DFT results

crystal  symmetry  functional  result
S6SeTeTi4  Cm, #8  r²SCAN+D3(BJ)  average distance from Se to its 3 nearest neighbors 2.562 angstrom; average distance from Te to its 3 nearest neighbors 2.762 angstrom
WMoSTeSe2  Cm  HSE06+D3  average distance from Se to its 3 nearest neighbors 2.514 angstrom; average distance from Te to its 3 nearest neighbors 2.685 angstrom
SSe4TeW3  Cm, #8  r²SCAN+D3(BJ)  average distance from Se to its 3 nearest neighbors 2.533 angstrom; average distance from S to its 3 nearest neighbors 2.408 angstrom
HfSSeTe2Zr  C2/m, #12  r²SCAN+D3(BJ)  average distance from Se to its 3 nearest neighbors 2.708 angstrom; average distance from S to its 3 nearest neighbors 2.596 angstrom
Ge2S2Se4Te  Cm, #8  r²SCAN+rVV10  average distance from Se to its 3 nearest neighbors 2.610 angstrom; average distance from S to its 3 nearest neighbors 2.572 angstrom
S3Se2TeTi3  P1, #1  r²SCAN+D3(BJ)  average distance from Se to its 3 nearest neighbors 2.551 angstrom
Bi6S2Se4Te3  Cm, #8  HSE06+D3  average distance from Se to its 3 nearest neighbors 2.850 angstrom; average distance from S to its 3 nearest neighbors 2.740 angstrom
HfSe6TiZr  Cm, #8  r²SCAN+D3(BJ)  average distance from Se to its 3 nearest neighbors 2.635 angstrom